Ag (Fm-3m), neutral Ag vacancy, 27-atom cell by DFT (PBEsol) => avg. 1NN radial relaxation around the defect (+ outward, − inward) -0.030 Å, largest displacement of a host atom 0.030 Å